Calculated properties

1. interstitial Ba atom in amorphous hydrogenated silicon nitride, a-SiN:H, containing 20 at.% H, q = 0, average of the lowest-energy sites of the cells: DD-PBE0 on r2SCAN geometries (remark: not checked against measurements; the glass is a bond-switching model) solution energy relative to a free barium atom -3.80 eV
2. NiAl (nickel monoaluminide) (Pm-3m, no. 221), Cl at an interstitial site (Cl_{i}), most favorable position, Cl surrounded by 2 Ni and 2 Al atoms, supplied by HCl decomposition with H2 evolution: RPBE on rescaled r2SCAN geometries (remark: not checked against measurements; the small cell strains the interstitial, raising its energy) energy of solution ΔE_sol (ZPE not included) 6.38 eV, energy of dissolution (r2SCAN ZPVE included) 6.40 eV
3. Si27C18O45H54 model of porous organosilicate glass (SiCOH) with two methyls for every three silicon atoms, one HCl molecule, min.-energy site, 1 cell, d(center–nearest atom) = 3.08 Å in pristine glass, min. contact d(H···O) = 1.89 Å: rev-vdW-DF2 on r2SCAN+rVV10 geometries (remark: not checked against measurements; the glass is a bond-switching model) E_sol (vs. free gas, < 0 if bound) -0.43 eV
4. HfO2 glass, one He atom, min.-energy site, 1 cell, d(center–nearest atom) = 2.57 Å in pristine glass, min. contact d(He···O) = 2.60 Å: r2SCAN+rVV10 (remark: not checked against measurements; a learned potential made the glass) E_sol (vs. free gas, < 0 if bound) 0.07 eV, ZPE correction to E_sol 0.04 eV